DFT results

1. BiSnAu3Sb in #63: PET-OMAD-S (machine-learned potential) (remark: doubtful: the cell and its end members may not have kept one structure) alloy formation enthalpy from the I4/mmm parent compounds Au3SnSb2 and Au3SnBi2 2.483 meV per atom